Computed values

crystal & space group & case & method & result \\
\hline
C$_{6}$N$_{4}$ & P2$_{1}$/c, No. 14 & - & rVV10 & average volume per atom 15 Å^3/atom \\
NbWMo & Cmme, No. 67 & under 16 GPa & DFT (PBEsol) & mean density of states in a window of roughly ±0.2 eV centred on E$_{F}$ 0.481 states/eV per atom; ΔH relative to C2/m 10.88 meV per atom \\